At the optB86b-vdW on r²SCAN geometries level, vacancy-mediated migration of Ir in Ta2N (P-31m, #162) (on Ta's site, paired with a vacancy of Ta) (remark: not checked against measurements) shows an impurity–vacancy binding energy (positive if attractive) of 0.36 eV. At the PBEsol level, Zn randomly substituted for Rh in Rh (Fm-3m, #225) (2.9 per 100 lattice sites) shows a typical Zn–Zn NN distance of 4.15 Å, a typical separation of Zn from its nearest Rh neighbour of 2.66 Å and a typical Rh–Rh NN distance of 2.66 Å. At the PBEsol level, HfO2:Nd (Pca2₁, 6.25% cation-site substitution, 1.56% of O sites vacant for charge balance) ((001) film at -2% biaxial strain, one quasi-random Hf30Nd2O63 cell, uniform polarization reversal with the polar and spacer layers swapping roles) (remark: not checked against measurements) shows a ferroelectric switching barrier of 67.2 meV per formula unit, an E_reversed − E_initial (dopants fixed in place) of 31.0 meV per formula unit and a spontaneous polarization Ps (half the switched charge along c) of 55.0 μC/cm². According to PBEsol on HSE06 geometries, Te on Si's site next to interstitial O in diamond cubic Si (Fd-3m) (charge +1, spin 1/2, about Cs symmetry, nucleus: Si with 4 Si at 2.35 to 2.36 Å, 5.78 Å from the atom with the most spin, mean of 2 alike) (remark: probably depends on the cell's size; the isotropic part lacks core polarization) has an A_iso(²⁹Si) of -23.7 MHz and an axial spin-dipolar term b of the ²⁹Si A-tensor (A∥ = a_iso + 2b) of -0.32 MHz. At the RPBE on r²SCAN geometries level, the Ir interstitial in TaC (Fm-3m, #225) (remark: not checked against measurements; it pushes an atom of C off its site) shows a solution energy of Ir relative to bulk Ir of 8.87 eV. According to rev-vdW-DF2, an ordered monolayer of the amine C8H19N (R-NH2 → RNH2*, R = octyl) on uncovered β-Ga2O3 (010) surface (4.37 molecules per nm², 3 per cell) (remark: this kind of calculation missed its lab check; such changes were mostly too negative; includes a rearrangement of the surface) has a change in work function after coating, taken as the vacuum-level step with band bending neglected of -2.53 eV. According to HSE06 on r²SCAN geometries, an In atom (bonded to 6 O; 3.31 Å from the defect) at an O vacancy (charge +2; the missing O was bonded to 3 In; nearest metals In at 2.1 Å, In at 2.2 Å, In at 2.4 Å, Ga at 3.2 Å and In at 3.3 Å) in non-crystalline InGaZnO4 (remark: such values missed their lab check, which had only other elements; a learned potential made the glass) has a ¹¹⁵In quadrupolar coupling constant C_Q of 126 MHz. At the RPBE//r²SCAN+rVV10 level, the ligand transfer F* + HI → I* + HF, which hands I to a top Li atom (originally bonded to 5 F) on LiF(100) facet (1.18 nm² cell) (remark: r2SCAN+rVV10 missed its lab check on barriers; no saddle was found; the ligand ends on another atom) shows an E(TS) − E(adsorbed state) of 0.57 eV. At the r²SCAN on PBEsol geometries level, vacancies created by randomly removing Hf atoms in Hf2Si (I4/mcm, #140) (6.2 per 100 lattice sites, or 9% of the Hf sites) (remark: not fully relaxed) shows a density of states at the Fermi level of 0.61 states/(eV atom). According to HSE06 ΔSCF on r²SCAN+rVV10 geometries, a surface Al atom (bonded to F and 3 O; 1.6 Å below the adsorbate-free surface's top heavy atom) beside intact adsorbed AlMe2(OiPr) on amorphous Al2O3 with 7.2 F per nm² (coverage 0.90 per nm²) (remark: its lab check passed, but had no case like this; one small patch, and a learned potential made the glass; the surface is metastable, as it has a lower form; a bond of the surface opens) has an Al 2p3/2 binding energy shift relative to the substrate peak of -0.10 eV. At the transition-state theory with Eckart tunneling on ωB97M-V//ωB97X-D3(BJ) (ωB97X-V for some structures) level, the oxidative addition reaction Ru(C6H6) + HF → RuH(C6H6)F in the gas phase (remark: this method missed its lab check on rates; needs a change of spin, so may be far slower; may be far slower at low pressure; a path in another spin may be far faster) shows a log10 of the reactive fraction of collisions (spin-triplet route, 100 °C, infinite-pressure limit) of -6.7, a log10 of the reactive fraction of collisions (spin-triplet route, 200 °C, infinite-pressure limit) of -5.7, a log10 of the reactive fraction of collisions (spin-triplet route, 300 °C, infinite-pressure limit) of -5.0 and a log10 of the reactive fraction of collisions (spin-triplet route, 400 °C, infinite-pressure limit) of -4.5. At the B3LYP-D4/C-PCM level, TS-2 of aqueous F⁻ attack cleaving the Si–Si bond in Si(SiH3)(OH)2-SiH3, a silicon cluster model (2 further explicit waters, etchant at 1 mol/L, associative path; at this point: Si-Si breaks) shows an internuclear distance of the scissile Si–Si bond to the leaving group of 3.035 Å and a modulus of the imaginary frequency ωi of 101 cm^-1. According to optB86b-vdW, a parallel bilayer of MgCl2 on PtS2 midway between AbC AbC and AbC BcA stacking (sites lettered from the bottom, anions in capitals, strained to a common lattice) (remark: not checked against measurements) has a total energy relative to the AbC AbC-stacked bilayer of 13.52 meV per unit cell, a spacing of the atomic planes bounding the van der Waals gap of 3.178 Å and an electrostatic potential jump from the vacuum below to the vacuum above of 164.2 mV. According to PBEsol, lanthanum and phosphorus co-doped Hf0.5Zr0.5O2, monoclinic P21/c polymorph, 3.12% and 3.12% of cation sites respectively (stress-free, one quasi-random Hf15Zr15LaPO64 cell) has a direction-averaged clamped-strain static permittivity of 20.2, a minimum principal static dielectric constant (clamped, constant strain) of 17.0, an intermediate principal clamped static permittivity ε^S of 21.0 and a maximum principal static dielectric constant, strain-clamped of 22.5. According to rev-vdW-DF2, subsurface interstitial N under the Sc-terminated ScSi(010) surface (axes c < a < b, the most weakly bound atom of an adsorbed layer of 10.3 N atoms/nm² (6 per cell), with the others left on the surface, most stable site 2.15 to 4.3 Å deep) (remark: a host atom moved far off its site) has a frozen-host frequency of the lowest-lying of the three vibrational modes of the nitrogen atom of 253 cm^-1, a N local vibrational mode (LVM) frequency, middle of three, host frozen of 307 cm^-1 and a wavenumber ν̃ of the highest of three localised nitrogen vibrations in a static lattice of 759 cm^-1. At the r²SCAN+rVV10 level, the reaction O-H* + Si(OMe)4 → O-Si(OMe)3* + MeOH (first ligand exchange) on low-cristobalite SiO2(101) carrying 4.9 single (Q³) SiOH groups per 100 Å² (1.63 nm² cell) (remark: charges from the smooth valence density) shows a Bader partial charge q of the Si reaction center in the transition state of 3.23 e. According to a mean-field microkinetic model on r²SCAN+rVV10//rev-vdW-DF2 (worse than guessing on published processes), a thermal MoI4–SiH2I2 ALD cycle for MoSi2 on the Mo/Si-terminated (110) face of tetragonal MoSi2 (doses: 10 Pa for 2 s then 100 Pa for 10 s, with 5 s purges) (remark: this model missed its lab check; growth from the precursor alone may be false; some by-products' volatility is assumed) has a bottom of the ALD process temperature window, scan of 50–400 °C of 400 °C and a highest temperature of the ALD window, scanned from 50 to 400 °C of 400 °C. According to ωB97M-V//ωB97X-D3(BJ), the gas-phase dissociation Sn(OH)(iPr-amd)⁺ → Sn(iPr-amd)⁺ + OH (iPr-amd: N,N'-diisopropylacetamidinato) (remark: not checked against measurements) has a fragmentation energy at 0 K of 2.15 eV. At the ωB97M-V//ωB97X-D3(BJ) level, the gas-phase dissociative electron attachment e⁻ + BMe2(dmp) → BMe2⁻ + dmp (dmp: 3-dimethylaminopropyl) (remark: not checked against measurements) shows a thermochemical threshold at 0 K of 4.92 eV. At the DD-PBE0 on HSE06 geometries level, a substitutional Au atom in C (Fd-3m, #227) (charge +2, spin 1/2, about C3v symmetry, nucleus: C with 4 C at 1.53 to 1.57 Å, 2.56 Å from the atom with the most spin, mean of 6 alike) shows an isotropic ¹³C hyperfine coupling constant of 4.90 MHz, a dipolar ¹³C hyperfine coupling constant T (A∥ = a_iso + 2T) of 1.24 MHz and a net spin within the atom's Voronoi cell of 0.008 electrons. According to r²SCAN+rVV10, the reaction O-AlMe(OiPr)* + H2O → O-Al(OH)(OiPr)* + CH4 (co-reactant's ligand exchange; following O-H* + AlMe2(OiPr) → O-AlMe(OiPr)* + CH4; the grafted Al is bonded to two O and one OH of the surface) on hydroxylated m-ZrO2(001) surface with 7.5 nm⁻² of bridging OH (1.07 nm² cell) has a ΔZPE (adsorbed reactants → transition state) of -0.10 eV, a zero-point energy correction to the transition-state energy relative to the separated reactants of 0.01 eV, a ΔZPE_ads (pre-reaction state) of 0.11 eV and a ZPE correction to the reaction energy from separated reactants to separated products of 0.09 eV. At the PBEsol ΔSCF on r²SCAN+rVV10 geometries level, a surface Ti atom (bonded to 5 N, and to Cl and W of the adsorbate; level with the adsorbate-free surface's top heavy atom) beside reacted WCl6 (split into Cl4W (on N and Ti) and 2 × Cl (on Ti)) on TiN(100) (clean surface) (coverage 0.86 per nm²) (remark: its lab check passed, but had no case like this; other products may be lower) shows a Ti 2p3/2 binding energy shift relative to the substrate peak of 0.05 eV. At the PBEsol level, the band of the antisymmetric C-H stretch of CH3 bonded to N (mixed with the C-H stretch of CH3 bonded to N; the 2nd highest in wavenumber of 3 such; 7 modes per cell) at the reacting site after the step Hf(NMe2)4 → Hf(NMe2)3* + NMe2* on bare AlN(10-10) (0.9 nm² cell) (remark: not checked against measurements; the product may have lower forms) shows a surface-normal component of the infrared intensity per cell of 28 km/mol. According to r2SCAN, an In atom (bonded to 5 O; to 6 O without the defect; 3.92 Å from the defect) at an O vacancy (charge 0; the missing O was bonded to 2 In and 2 Ga; nearest metals In at 1.8 Å, Ga at 1.8 Å, In at 2.1 Å, Ga at 2.3 Å and Ga at 3.7 Å) in a-In-Ga-O (cation ratio In:Ga = 2:1) (remark: not checked against measurements; a learned potential made the glass; with the core hole its sign may differ) has an initial-state ΔBE(In 1s) vs. the In mean in the defect-free film of 0.49 eV and an In 1s BE shift (initial state only, same atom, defective minus pristine) of -0.06 eV.